Q: What does r²SCAN give for Rb6Au3O (R-3)?
A: The minimum rubidium–oxygen bond distance d_min is 2.76 angstrom and the minimum rubidium–gold bond distance d_min is 3.41 angstrom.

Q: What does r²SCAN give for YSc2Pd4Zn (R-3m)?
A: The stiffness coefficient c11 is 154 GPa, the stiffness coefficient c12 is 88.1 GPa, the stiffness coefficient c13 is 80.5 GPa, the stiffness coefficient c33 is 92.5 GPa, the stiffness coefficient c44 is 19.1 GPa and the stiffness coefficient c14 is -4.3 GPa.

Q: What does r²SCAN+rVV10 give for Yb2(C3H2O6)3·6H2O (R32)?
A: The effective DOS N_v (T = 300 K) is 1.1e+20 per cm³, the splitting between the top valence band and the next same-spin band is 0.02 eV and the absolute energy difference between the majority- and minority-spin VBMs is 0.02 eV.

Q: What does r²SCAN+U give for Fr2Cu3SnF12 (R-3m)?
A: The spontaneous magnetization is 0.039 T.